{"formula": "freestanding Hf₀.₅Zr₀.₅O₂ membrane with (010) faces and 6 cation layers, derived from the monoclinic P21/c polymorph", "case": "Hf/Zr in alternate layers, double-sided adsorption, 1 H₂O per side, cell area 27 Å²", "xc": "r²SCAN+rVV10", "remark": "not checked against measurements; sensitive to the arrangement of H", "mean cation q_Bader (cation layer 1 from the higher-E_vac face) [e]": 2.64, "mean cation q_Bader (cation layer 2 from the higher-E_vac face) [e]": 2.66, "mean cation q_Bader (cation layer 3 from the higher-E_vac face) [e]": 2.66, "mean cation q_Bader (cation layer 4 from the higher-E_vac face) [e]": 2.66, "mean cation q_Bader (cation layer 5 from the higher-E_vac face) [e]": 2.66, "mean cation q_Bader (cation layer 6 from the higher-E_vac face) [e]": 2.65}